First-principles data

- NaTlO2 [P63/mmc], neutral Na vacancy, 32-atom cell: HSEsol calculated widest gap near the Fermi level 1.256 eV, calculated gap between filled and empty levels 0.000 eV, net spin moment of the cell 1 μB, largest spin moment on one atom 0.096 μB